formula & system & method & remark & core-level O 1s binding-energy shift (relative to its element's mean in the defect-free film) [eV] \\
\hline
non-crystalline In-Ga oxide of metal composition In:Ga = 1:5 & O atom (neighbours Ga at 1.86 Å (which has 4 O), Ga at 1.87 Å (5 O), Ga at 2.09 Å (5 O)), defect-free, melt-quenched sample 3 & LAK ΔSCF on r2SCAN geometries & not checked against measurements; a learned potential made the glass & -0.10 \\